Simulation summary

| Crystal | Symmetry | Functional | Result |
|---|---|---|---|
| Cu2GeS3TeZn | Cm, #8 | DFT-r2SCAN | Cu a-axis RMS displacement at 298 K 0.120 Å; rms displacement u_rms of Cu along [010] at T = 298 K 0.127 Å; root-mean-square displacement of copper along the c axis at 298 K 0.118 Å; Zn a-axis RMS displacement at 298 K 0.106 Å; rms displacement u_rms of Zn along [010] at T = 298 K 0.111 Å; root-mean-square displacement of zinc along the c axis at 298 K 0.110 Å |
| FeO6RuSr | P312, #149 | r2SCAN+U | root-mean-square displacement of strontium along the c axis at 298 K 0.077 Å; root mean square atomic displacement (Sr, ⊥ c, 298 K) 0.096 Å; root-mean-square displacement of iron along the c axis at 298 K 0.079 Å; root mean square atomic displacement (Fe, ⊥ c, 298 K) 0.066 Å; root-mean-square displacement of ruthenium along the c axis at 298 K 0.078 Å; root mean square atomic displacement (Ru, ⊥ c, 298 K) 0.064 Å |
| Gd2O12W3 | Pbcn, #60 | DFT-r2SCAN | O a-axis RMS displacement at 298 K 0.189 Å; rms displacement u_rms of O along [010] at T = 298 K 0.191 Å; root-mean-square displacement of oxygen along the c axis at 298 K 0.186 Å |
| S4SnSr2 | Ama2, #40 | r2SCAN+rVV10 | Sr a-axis RMS displacement at 298 K 0.147 Å; rms displacement u_rms of Sr along [010] at T = 298 K 0.126 Å; root-mean-square displacement of strontium along the c axis at 298 K 0.125 Å; Sn a-axis RMS displacement at 298 K 0.099 Å; rms displacement u_rms of Sn along [010] at T = 298 K 0.106 Å; root-mean-square displacement of tin along the c axis at 298 K 0.094 Å |
| AuLaO3 | P21/m, #11 | DFT-r2SCAN | O a-axis RMS displacement at 298 K 0.096 Å; rms displacement u_rms of O along [010] at T = 298 K 0.087 Å; root-mean-square displacement of oxygen along the c axis at 298 K 0.084 Å |
| Ag2BaGeS4 | I222, #23 | DFT-r2SCAN | Ge a-axis RMS displacement at 298 K 0.092 Å; rms displacement u_rms of Ge along [010] at T = 298 K 0.099 Å; root-mean-square displacement of germanium along the c axis at 298 K 0.102 Å; S a-axis RMS displacement at 298 K 0.106 Å; rms displacement u_rms of S along [010] at T = 298 K 0.111 Å; root-mean-square displacement of sulfur along the c axis at 298 K 0.121 Å |
| BaGa2GeSe6 | P1, #1 | r2SCAN+rVV10 | Ge a-axis RMS displacement at 298 K 0.099 Å; rms displacement u_rms of Ge along [010] at T = 298 K 0.104 Å; root-mean-square displacement of germanium along the c axis at 298 K 0.109 Å; Se a-axis RMS displacement at 298 K 0.117 Å; rms displacement u_rms of Se along [010] at T = 298 K 0.114 Å; root-mean-square displacement of selenium along the c axis at 298 K 0.115 Å |
| RbV(HPO3)2 | Cmc21 | r2SCAN+U | O a-axis RMS displacement at 298 K 0.103 Å; rms displacement u_rms of O along [010] at T = 298 K 0.103 Å; root-mean-square displacement of oxygen along the c axis at 298 K 0.135 Å |
| Ag2HgSiSeS3 | Cm | DFT-r2SCAN | S a-axis RMS displacement at 298 K 0.139 Å; rms displacement u_rms of S along [010] at T = 298 K 0.129 Å; root-mean-square displacement of sulfur along the c axis at 298 K 0.131 Å |
| ZnAl2SeS3 | P1 | DFT-r2SCAN | Se a-axis RMS displacement at 298 K 0.093 Å; rms displacement u_rms of Se along [010] at T = 298 K 0.095 Å; root-mean-square displacement of selenium along the c axis at 298 K 0.101 Å; S a-axis RMS displacement at 298 K 0.096 Å; rms displacement u_rms of S along [010] at T = 298 K 0.096 Å; root-mean-square displacement of sulfur along the c axis at 298 K 0.091 Å |
| C4H7NO4 | P21, #4 | r2SCAN+rVV10 | O a-axis RMS displacement at 298 K 0.145 Å; rms displacement u_rms of O along [010] at T = 298 K 0.199 Å; root-mean-square displacement of oxygen along the c axis at 298 K 0.118 Å; N a-axis RMS displacement at 298 K 0.127 Å; rms displacement u_rms of N along [010] at T = 298 K 0.127 Å; root-mean-square displacement of nitrogen along the c axis at 298 K 0.107 Å |
| AuCuF6 | P21/c, #14 | DFT-r2SCAN | F a-axis RMS displacement at 298 K 0.118 Å; rms displacement u_rms of F along [010] at T = 298 K 0.123 Å; root-mean-square displacement of fluorine along the c axis at 298 K 0.120 Å |
| kuksite (O14P2Pb3TeZn3) | - | DFT-r2SCAN | root-mean-square displacement of tellurium along the c axis at 298 K 0.068 Å; root mean square atomic displacement (Te, ⊥ c, 298 K) 0.077 Å; root-mean-square displacement of oxygen along the c axis at 298 K 0.104 Å; root mean square atomic displacement (O, ⊥ c, 298 K) 0.123 Å |
| Na3VO4·3H2O | R3, #146 | DFT-r2SCAN | root-mean-square displacement of hydrogen along the c axis at 298 K 0.150 Å; root mean square atomic displacement (H, ⊥ c, 298 K) 0.158 Å |
| FeO5ScSr2 | Cmc21, #36 | r2SCAN+U | Sc a-axis RMS displacement at 298 K 0.068 Å; rms displacement u_rms of Sc along [010] at T = 298 K 0.070 Å; root-mean-square displacement of scandium along the c axis at 298 K 0.071 Å; O a-axis RMS displacement at 298 K 0.078 Å; rms displacement u_rms of O along [010] at T = 298 K 0.079 Å; root-mean-square displacement of oxygen along the c axis at 298 K 0.088 Å |
| AlCr2MnSe6 | R3, #146 | DFT-r2SCAN | root-mean-square displacement of manganese along the c axis at 298 K 0.094 Å; root mean square atomic displacement (Mn, ⊥ c, 298 K) 0.089 Å; root-mean-square displacement of aluminum along the c axis at 298 K 0.100 Å; root mean square atomic displacement (Al, ⊥ c, 298 K) 0.098 Å; root-mean-square displacement of chromium along the c axis at 298 K 0.087 Å; root mean square atomic displacement (Cr, ⊥ c, 298 K) 0.082 Å |
| NiO6PbSe2 | Cmc21, #36 | r2SCAN+U | Se a-axis RMS displacement at 298 K 0.083 Å; rms displacement u_rms of Se along [010] at T = 298 K 0.092 Å; root-mean-square displacement of selenium along the c axis at 298 K 0.085 Å; O a-axis RMS displacement at 298 K 0.107 Å; rms displacement u_rms of O along [010] at T = 298 K 0.114 Å; root-mean-square displacement of oxygen along the c axis at 298 K 0.109 Å |
| AsSbSnZn | R3m, #160 | r2SCAN+rVV10 | root-mean-square displacement of zinc along the c axis at 298 K 0.130 Å; root mean square atomic displacement (Zn, ⊥ c, 298 K) 0.121 Å; root-mean-square displacement of tin along the c axis at 298 K 0.116 Å; root mean square atomic displacement (Sn, ⊥ c, 298 K) 0.115 Å; root-mean-square displacement of antimony along the c axis at 298 K 0.104 Å; root mean square atomic displacement (Sb, ⊥ c, 298 K) 0.118 Å |
| Lu(CH3ON)2(HCO2)3 | C2, #5 | DFT-r2SCAN | Lu a-axis RMS displacement at 298 K 0.083 Å; rms displacement u_rms of Lu along [010] at T = 298 K 0.097 Å; root-mean-square displacement of lutetium along the c axis at 298 K 0.093 Å; C a-axis RMS displacement at 298 K 0.139 Å; rms displacement u_rms of C along [010] at T = 298 K 0.138 Å; root-mean-square displacement of carbon along the c axis at 298 K 0.128 Å |
| Li2MnS4Sn | Pc, #7 | DFT-r2SCAN | Sn a-axis RMS displacement at 298 K 0.105 Å; rms displacement u_rms of Sn along [010] at T = 298 K 0.105 Å; root-mean-square displacement of tin along the c axis at 298 K 0.108 Å; S a-axis RMS displacement at 298 K 0.117 Å; rms displacement u_rms of S along [010] at T = 298 K 0.119 Å; root-mean-square displacement of sulfur along the c axis at 298 K 0.118 Å |
| Ag2SSnTe3Zn | Cm, #8 | r2SCAN+rVV10 | S a-axis RMS displacement at 298 K 0.118 Å; rms displacement u_rms of S along [010] at T = 298 K 0.145 Å; root-mean-square displacement of sulfur along the c axis at 298 K 0.122 Å |
| CdCu2GeS2Te2 | C2, #5 | DFT-r2SCAN | Ge a-axis RMS displacement at 298 K 0.093 Å; rms displacement u_rms of Ge along [010] at T = 298 K 0.096 Å; root-mean-square displacement of germanium along the c axis at 298 K 0.098 Å; Te a-axis RMS displacement at 298 K 0.106 Å; rms displacement u_rms of Te along [010] at T = 298 K 0.103 Å; root-mean-square displacement of tellurium along the c axis at 298 K 0.102 Å |
| BrGdHN | P63mc, #186 | r2SCAN+rVV10 | root-mean-square displacement of gadolinium along the c axis at 298 K 0.112 Å; root mean square atomic displacement (Gd, ⊥ c, 298 K) 0.074 Å; root-mean-square displacement of nitrogen along the c axis at 298 K 0.101 Å; root mean square atomic displacement (N, ⊥ c, 298 K) 0.088 Å; root-mean-square displacement of hydrogen along the c axis at 298 K 0.120 Å; root mean square atomic displacement (H, ⊥ c, 298 K) 0.198 Å |
| BiFeMnO6Sr | R3, #146 | r2SCAN+U | root-mean-square displacement of strontium along the c axis at 298 K 0.079 Å; root mean square atomic displacement (Sr, ⊥ c, 298 K) 0.076 Å; root-mean-square displacement of bismuth along the c axis at 298 K 0.068 Å; root mean square atomic displacement (Bi, ⊥ c, 298 K) 0.084 Å; root-mean-square displacement of manganese along the c axis at 298 K 0.053 Å; root mean square atomic displacement (Mn, ⊥ c, 298 K) 0.056 Å |
| O6TaTiV2 | P1, #1 | r2SCAN+U | Ti a-axis RMS displacement at 298 K 0.064 Å; rms displacement u_rms of Ti along [010] at T = 298 K 0.063 Å; root-mean-square displacement of titanium along the c axis at 298 K 0.064 Å; Ta a-axis RMS displacement at 298 K 0.058 Å; rms displacement u_rms of Ta along [010] at T = 298 K 0.058 Å; root-mean-square displacement of tantalum along the c axis at 298 K 0.056 Å |
| F3OSb | P212121, #19 | DFT-r2SCAN | Sb a-axis RMS displacement at 298 K 0.077 Å; rms displacement u_rms of Sb along [010] at T = 298 K 0.082 Å; root-mean-square displacement of antimony along the c axis at 298 K 0.076 Å; O a-axis RMS displacement at 298 K 0.091 Å; rms displacement u_rms of O along [010] at T = 298 K 0.113 Å; root-mean-square displacement of oxygen along the c axis at 298 K 0.108 Å |
| RuOF3 | P212121 | DFT-r2SCAN | F a-axis RMS displacement at 298 K 0.109 Å; rms displacement u_rms of F along [010] at T = 298 K 0.107 Å; root-mean-square displacement of fluorine along the c axis at 298 K 0.109 Å |
| Ba2InGaS5 | Cmc21 | r2SCAN+rVV10 | Ba a-axis RMS displacement at 298 K 0.088 Å; rms displacement u_rms of Ba along [010] at T = 298 K 0.117 Å; root-mean-square displacement of barium along the c axis at 298 K 0.113 Å; In a-axis RMS displacement at 298 K 0.092 Å; rms displacement u_rms of In along [010] at T = 298 K 0.133 Å; root-mean-square displacement of indium along the c axis at 298 K 0.107 Å |
| C6N6O3 | P63/m, #176 | r2SCAN+rVV10 | root-mean-square displacement of carbon along the c axis at 298 K 0.158 Å; root mean square atomic displacement (C, ⊥ c, 298 K) 0.160 Å; root-mean-square displacement of oxygen along the c axis at 298 K 0.182 Å; root mean square atomic displacement (O, ⊥ c, 298 K) 0.173 Å; root-mean-square displacement of nitrogen along the c axis at 298 K 0.196 Å; root mean square atomic displacement (N, ⊥ c, 298 K) 0.182 Å |
| CdO4Se | Pmn21, #31 | DFT-r2SCAN | Cd a-axis RMS displacement at 298 K 0.100 Å; rms displacement u_rms of Cd along [010] at T = 298 K 0.122 Å; root-mean-square displacement of cadmium along the c axis at 298 K 0.113 Å; Se a-axis RMS displacement at 298 K 0.093 Å; rms displacement u_rms of Se along [010] at T = 298 K 0.091 Å; root-mean-square displacement of selenium along the c axis at 298 K 0.095 Å |
| NH4NaPO3F·H2O | Pc, #7 | r2SCAN+rVV10 | H a-axis RMS displacement at 298 K 0.189 Å; rms displacement u_rms of H along [010] at T = 298 K 0.194 Å; root-mean-square displacement of hydrogen along the c axis at 298 K 0.186 Å; F a-axis RMS displacement at 298 K 0.110 Å; rms displacement u_rms of F along [010] at T = 298 K 0.172 Å; root-mean-square displacement of fluorine along the c axis at 298 K 0.151 Å |
| SiC2N6H12F6 | C2/m, #12 | r2SCAN+rVV10 | N a-axis RMS displacement at 298 K 0.151 Å; rms displacement u_rms of N along [010] at T = 298 K 0.151 Å; root-mean-square displacement of nitrogen along the c axis at 298 K 0.194 Å; H a-axis RMS displacement at 298 K 0.183 Å; rms displacement u_rms of H along [010] at T = 298 K 0.183 Å; root-mean-square displacement of hydrogen along the c axis at 298 K 0.240 Å |